LDA gives the (1 1 1) face of awaruite (Ni3Fe) (4.0 Å slab) a net magnetic moment μ of 1.16 μB per atom.
HSE06 predicts that an isolated sheet of chromium(III) oxychloride [Pmmn] (1L) has a net magnetic moment μ of 1.00 μB per atom.
PBEsol gives the (0 1 0) face of SrCuFeO3 [Amm2] (3.9 Å slab) a net magnetic moment μ of 0.61 μB per atom.
LAK predicts that CoAu3 [Pm-3m] (remark: not the ground state) has a net magnetic moment μ of 0.49 μB per atom.
LDA gives the (11-20) face of NiFe [P-6m2] (7.4 Å slab) a net magnetic moment μ of 1.65 μB per atom.
PBEsol predicts that a slab model of the (0001) surface of iron (roughly 10 Å in thickness, outermost Fe sites occupied by Ni) (remark: doubtful) has a net magnetic moment μ of 0.57 μB per atom.
PBE predicts that a slab model of the (100) surface of IrCo2Ni (~10 Å thick ({100} of the parent tetragonal lattice), outermost Co replaced by Al) has a net magnetic moment μ of 0.76 μB per atom.
PBEsol predicts that the (0 0 1) face of LaMnSi2 [Cmcm] (8.0 Å slab) has a net magnetic moment μ of 0.54 μB per atom.
PBEsol predicts that a slab model of the (001) surface of cobalt (roughly 14 Å in thickness, outermost Co sites occupied by Rh) has a net magnetic moment μ of 1.31 μB per atom.
PBE predicts that the (0001) face of A-type europium(III) oxide [P-3m1] (11.9 Å slab) has a net magnetic moment μ of 2.40 μB per atom.
HSE06 gives the (11-20) surface of KMgNiO6I [P312] (10.4 Å film) a net magnetic moment μ of 0.10 μB per atom.
PBEsol gives the (1 1 0) face of nickel (4.9 Å slab) a net magnetic moment μ of 0.67 μB per atom.
optB88-vdW predicts that the (1 1 0) face of Fe2PtNi [Pmmm] (8.5 Å slab) has a net magnetic moment μ of 1.67 μB per atom.
PBEsol predicts that the (1 1 1) face of L12 Fe3Ga (6.2 Å slab) has a net magnetic moment μ of 1.76 μB per atom.
PBEsol predicts that LaPrZn6Si4 [P6/mmm] has a net magnetic moment μ of 0.19 μB per atom.
PBE predicts that Li2MnCoAs2 [P-4m2] (remark: doubtful) has a net magnetic moment μ of 0.28 μB per atom.
PBE gives the (1 1 0) face of L10 CoPt (9.5 Å slab) a net magnetic moment μ of 1.18 μB per atom.
PBE predicts that the (001) surface of β-FeB [Pnma] (6.0 Å film) has a net magnetic moment μ of 0.89 μB per atom.
PBEsol gives PdNi [R-3m] a net magnetic moment μ of 0.55 μB per atom.
PBE predicts that the (100) surface of MnFeGe2 [P21] (4.6 Å film) has a net magnetic moment μ of 1.14 μB per atom.
r²SCAN+rVV10 predicts that the (1 0 0) face of Fe2PtPd [I4/mmm] (3.8 Å slab) has a net magnetic moment μ of 1.87 μB per atom.
r²SCAN gives a slab model of the (100) surface of vanadium dioxide (roughly 11 Å in thickness, outermost O sites occupied by Se) a net magnetic moment μ of 0.38 μB per atom.
r²SCAN gives an isolated sheet of V2Cl3Br3 a net magnetic moment μ of 0.50 μB per atom.
LDA predicts that MgMn6Ga3As3 [P-6m2] has a net magnetic moment μ of 0.89 μB per atom.
PBEsol gives an isolated sheet of tetragonal iron telluride (2L) a net magnetic moment μ of 1.03 μB per atom.
r²SCAN gives V2CoNiSi2 [P-4m2] a net magnetic moment μ of 0.17 μB per atom.
PBEsol gives the (0 1 0) face of Fe3Co [Immm] (5.9 Å slab) a net magnetic moment μ of 2.41 μB per atom.
r²SCAN predicts that an isolated sheet of MgFeClI2Br has a net magnetic moment μ of 0.67 μB per atom.
r²SCAN+rVV10 predicts that the (1 0 0) face of AgCoGaO3 [Pmn2_1] (8.0 Å slab) has a net magnetic moment μ of 0.51 μB per atom.
PBE predicts that the (11-20) face of NiAs-type iron selenide (7.7 Å slab) has a net magnetic moment μ of 1.77 μB per atom.
LDA predicts that Ce2SiGe [Pmn2_1] has a net magnetic moment μ of 0.19 μB per atom.
PBEsol gives the (10-10) face of iron monosilicide [P6_3/mmc] (4.8 Å slab) a net magnetic moment μ of 0.30 μB per atom.